| Crystal | Case | Method | Remark | Result |
|---|---|---|---|---|
| the reaction Ir(C2H4)2(Cp)* → Ir(C2H4)(Cp)* + C2H4* on Al/Ir-terminated IrAl(110) | - | optB88-vdW//rev-vdW-DF2 | this method puts whole depositions too far uphill | reaction energy for separately adsorbed reactants and products -2.08 eV |
| cyclo[CCH2CH2CH(O)CHCH2CH2CH]_ad + O_ad → cyclo[CCH(O)CH2CH2CCHCH2CH2]_ad + OH_ad on the (211) surface of Rh | - | optB88-vdW//rev-vdW-DF2 | not checked against measurements | reaction energy for separately adsorbed reactants and products -0.32 eV |
| the reaction cyclo[CH2CH2CH2CHCHCH]* → chd* + H* on Cu(111) | chd: 1,3-cyclohexadiene | rev-vdW-DF2 | not checked against measurements | reaction energy for separately adsorbed reactants and products 0.30 eV |
| clean (001)-oriented slab of monoclinic HfO2 | etch step (*F)3(*O)2(*OH)HfF → the surface without it + HfF4(g) (HfF4 leaving; once the site has reacted with 4 HF), surface unit cell of 1.06 nm² | r²SCAN+rVV10 | not checked against measurements; it's only for a move to another site; the surface is metastable, as it has a lower form | ΔE_rxn (to adsorbed products) 1.01 eV |
| conversion of PO* to O* + P* on a δ-Ni2Si(100) slab terminated by its Ni layer (bulk axes b < a < c) | - | RPBE//rev-vdW-DF2 | not checked against measurements; the surface itself rearranges | reaction energy for separately adsorbed reactants and products -0.79 eV |
| amorphous MoO3 slab with a surface OH density of 4.1 per nm², modeling the native oxide on molybdenum | reaction O-[C6H11]* + MoCl5 → O-MoCl4* + [C6H11]Cl at a full inhibitor layer of 3-hexyne (bound by hexyne + H* → C6H11*; 2.7 per nm²), less one molecule per cell,, 1.46 nm² surface unit cell | HSE06-D3(BJ)//r²SCAN+rVV10 | not checked against measurements; one patch of a glass that a learned potential made | net reaction energy with reactants and products at infinite separation 0.22 eV |
| RuH2(PF3)2_ads → RuH2(PF3)_ads + PF3_ads step on the Ru/Si-terminated surface of CsCl-type RuSi(110) | - | r²SCAN+rVV10//rev-vdW-DF2 | this method puts whole depositions too far uphill | reaction energy for separately adsorbed reactants and products 0.01 eV |
| step in which adsorbed Ir(CH2CHCH2)(CO)3 and adsorbed O react to give adsorbed Ir(CH2CCH2)(CO)3 and adsorbed OH on Ir(111) | - | RPBE//rev-vdW-DF2 | this method puts whole depositions too far uphill; a bond is so stretched that an adsorbate may be little more than its pieces; a ligand is bound by another atom than usual | reaction energy for separately adsorbed reactants and products 0.02 eV |
| Mo(110) with 0.9 Cl/nm² on the terrace | etch step *MoOCl2 + *Cl → MoOCl3(g) (the Mo is an adatom, and takes Cl from the terrace), surface unit cell of 1.12 nm² | RPBE//r²SCAN+rVV10 | not checked against measurements; a structure isn't fully relaxed | reaction energy with the product kept adsorbed in its lowest-energy geometry found 0.68 eV |
| the reaction CHCHCHC* → CCHCHC* + H* on Al-terminated γ-TiAl(110) | - | rev-vdW-DF2 | not checked against measurements | reaction energy for separately adsorbed reactants and products -0.34 eV |
| amorphous SiO2 with 4.1 OH per nm² | reaction O-[C4H12NSi]* + Ti(NMe2)4 → O-Ti(NMe2)3* + [C4H12NSi]NMe2 (Ti(NMe2)4 = tetrakis(dimethylamido)titanium) at a full inhibitor layer of bis(dimethylamino)dimethylsilane (bound by SiMe2(NMe2)2 + H* → SiC4H12N* + C2H7N; 2.1 per nm²), less one molecule per cell,, 1.45 nm² cell | rev-vdW-DF2//r²SCAN+rVV10 | not checked against measurements; one patch of a glass that a learned potential made; the reference layer relaxed to a lower form; the slab has a lower form | reaction energy from the separated reactants to the adsorbed products 0.09 eV; net reaction energy with reactants and products at infinite separation -0.15 eV |
| amorphous hydrogenated silicon carbonitride (a-SiCN:H) containing 39 at.% hydrogen (Si36N22C28H54 model) | reaction Si-N + HCl → Si-Cl + H-N of one molecule with one Si-N bond, one scissile bond of 1.77 Å, selected for a low-energy TS, Si under attack linked to 2 N and 2 C, leaving-group N linked to 1 H and 2 Si at 116° and 118° to the scissile bond | r²SCAN on r²SCAN+rVV10 geometries | the same calculation in r2SCAN+rVV10 missed its lab check on reaction energies; the glass is a bond-switching model; the molecule falls apart with no barrier; the attacked bond doesn't fully break | product-state energy with the free molecule plus empty glass as the zero of energy (negative = more stable) -0.64 eV |
| W(110) (clean surface) | reaction C2H5O* → C2H5* + O* at a full inhibitor layer of ethanol (bound by EtOH → C2H5O* + ½ H2; 6.7 per nm²), 1.48 nm² surface unit cell | optB88-vdW//r²SCAN+rVV10 | r2SCAN+rVV10 missed its lab check on layers' densities and losses; the products may lie far above their lowest places | reaction energy to the adsorbed products -1.13 eV |
| amorphous SiO_x (x = 1.75) in a supercell of composition Si40O70 | reaction Si-Si + HF → Si-F + H-Si of one molecule with one Si-Si bond, at one representative 2.38 Å bond, attacked Si coordinated to 3 O and 1 Si, leaving Si coordinated to 3 O and 1 Si at 109°, 110° and 117° to that bond | PBE0-D3(BJ) on r²SCAN+rVV10 geometries | the same calculation in r2SCAN+rVV10 missed its lab check on reaction energies; the glass is a bond-switching model | product-state energy with the free molecule plus empty glass as the zero of energy (negative = more stable) -0.91 eV |
| dissociation of adsorbed SiFI2 into adsorbed SiFI and I on Si/Ti-terminated C54 TiSi2(131) (a < b < c setting) | - | r²SCAN+rVV10//rev-vdW-DF2 | not checked against measurements | reaction energy for separately adsorbed reactants and products -0.94 eV |
| breakdown of Al(CH3)Cl2 already adsorbed on nickel (111) into AlCl2* and CH3* | - | rev-vdW-DF2 | this method puts whole depositions too far uphill; a bond is so stretched that an adsorbate may be little more than its pieces | reaction energy for separately adsorbed reactants and products -0.08 eV |
| NH2NH* → NH2N* + H* on the N-terminated ε-TaN(10-11) surface | - | r²SCAN+rVV10//rev-vdW-DF2 | not checked against measurements | reaction energy for separately adsorbed reactants and products -0.84 eV |
| CCHCHCHC(C)CHC* → CCHC(C)CHCCHC* + H* on Ru(10-11) | - | rev-vdW-DF2 | not checked against measurements | reaction energy for separately adsorbed reactants and products -0.43 eV |
| the reaction cyclo[CH(SiH)CHCHCHCH]* → cyclo[CH(Si)CHCHCHCH]* + H* on Si-terminated TaSi2(10-12) | - | optB88-vdW//rev-vdW-DF2 | not checked against measurements | reaction energy for separately adsorbed reactants and products -0.21 eV |
| a-Si3N4 with 4.3 NH2/nm² and 4.3 NH/nm² | reaction [C4H8O]* + Mo(CO)6 → [C4H8O]Mo(CO)5* + CO at a full inhibitor layer of butanal (bound by butanal → C4H8O*; 0.9 per nm²), 1.16 nm² surface unit cell | HSE06-D3(BJ)//r²SCAN+rVV10 | not checked against measurements; its edge-sharing tetrahedra may be unusually reactive; one patch of a glass that a learned potential made; the separated products may be too high; the slab has a lower form | net reaction energy with reactants and products at infinite separation 1.55 eV |
| Hf2Si2O5N2 in the amorphous state | reaction Si-O + H2O → Si-OH + H-O of one molecule with one Si-O bond, at one 1.62 Å bond selected for low transition-state and product energies, attacked Si coordinated by 3 O and 1 N, leaving O by 2 Si, Si–O–Si angle 132° | PBE0-D3(BJ) on r²SCAN+rVV10 geometries | the same calculation in r2SCAN+rVV10 missed its lab check on reaction energies; a learned potential made the glass; other bonds change too; the search is unsure in glasses with a metal; includes a lasting rearrangement of the glass | product-state energy with the free molecule plus empty glass as the zero of energy (negative = more stable) -1.15 eV |
| B–O bond cleavage in adsorbed BO, leaving B* and O*, on CoAl(110) with mixed Al/Co termination | - | RPBE//rev-vdW-DF2 | not checked against measurements | reaction energy for separately adsorbed reactants and products 0.90 eV |
| cleavage of hydrogen from surface-bound CH3C(CH3)CH3, with CH3C(CH2)CH3 and H both staying adsorbed, on RuAl(100) terminated by aluminum | - | r²SCAN+rVV10//rev-vdW-DF2 | not checked against measurements | reaction energy for separately adsorbed reactants and products 0.69 eV |
| bare (111) facet of Cu2O | ligand transfer O* + NbF5 → O-NbF4* + F*, which hands F to a top Cu atom (originally bonded to 1 O), surface unit cell of 1.24 nm² | rev-vdW-DF2//r²SCAN+rVV10 | not checked against measurements | reaction energy relative to the separated reactants -0.72 eV |